Calculated properties

GAM gives Ni8 Pt1 Si3 (space group P1) (far pair) (remark: doubtful: it includes the strain energy of another functional's geometry) a binding energy Eb of the defect pair (negative for attraction) of 0.096 eV. HSE06 gives a Sc_Zr center in Zr₂InN MAX phase (1 in 16) a substitution energy E_sub of -0.34 eV. SevenNet-0 (machine-learned potential) gives the (11-20) surface plane of Al1 Ga3 P2 Sb2 (space group R3m) (8.2 Å film) an E_surf of 0.41 J/m². PBEsol predicts that CuAl3 (space group R-3m) has a N(E) within ~0.4 eV of EF of 0.386 states/eV per atom. mBJ gives In3AlP2Sb2 (space group Cmm2) an electron effective mass m* of 0.10 m_e. HSE06 gives an As_In⁰ center (site 2 of 4) in ordered InP₀.₅As₀.₅ (space group Cm) (32-atom cell, from the pure elements) a defect formation energy of 2.20 eV. LDA gives Au6 Cu3 Ga2 (space group P-1) a N(E) within ~0.4 eV of EF of 0.284 states/eV per atom. r2SCAN predicts that As2 In5 N2 P1 (space group R3m) has an average volume per atom of 22.3 Å^3/atom. r2SCAN predicts that a K_Cs center in Cl3 Cs1 Yb1 (space group R-3m) (1 in 7) has a substitution energy E_sub of 0.55 eV. PBEsol predicts that a (100) film of Rh2AgSn2 (about 11 Å thick (on the ordered crystal's own axes), with Co for the outermost Rh) has a N(E) within ~0.2 eV of EF of 0.642 states/eV per atom, a spin polarization near the Fermi level of -23.61 % and a largest local magnetic moment (spin contribution) of 1.160 Bohr magnetons. PBEsol gives an Au_Cu center (next to 3 Ca and 6 Mg) in Ca1 Cu1 Mg1 (space group P31m) (1 in 18) a N(E) within ~0.4 eV of EF of 0.612 states/eV per atom. rVV10+SOC gives a V_Y⁰ center in Al1 Ir2 Ti1 Y1 (space group I-4m2) (25-atom cell, from the pure elements) a defect formation energy of 3.90 eV. PBEsol gives a Mg_Sn center in Co2 Mn1 Sn1 (space group Fm-3m) (1 in 8) a substitution energy E_sub of 0.90 eV. SevenNet-0 (machine-learned potential) gives the (001) surface plane of Ni1 Ru4 (space group Immm) (19.6 Å film) an E_surf of 3.21 J/m². HSE06 predicts that the (010) surface plane of Cs1 H1 O1 (space group Pnma) (8.6 Å film) has an E_surf of 0.24 J/m². vdW-DF3-opt1 predicts that Cu3 Ni1 Ru5 (space group Imm2) (remark: doubtful: it includes the strain energy of another functional's geometry) has an enthalpy of mixing ΔH_mix from the I4/mmm end members NiCu₈ and NiRu₈ of 114.9 meV atom⁻¹.